Computed values

crystal, method, remark, energy of the substitutional Au above the most stable state of Au there [eV], energy of the pair of substitutional Au and a vacancy on Rh sites above the most stable state of Au there [eV], energy of the Au interstitial or interstitialcy above the most stable state of Au there [eV]
gold grain-boundary diffusion along the CSL Σ5 (310)[001] symmetric tilt boundary in face-centred cubic rhodium, r²SCAN, this method missed its lab check, 0.00, 1.06, 1.04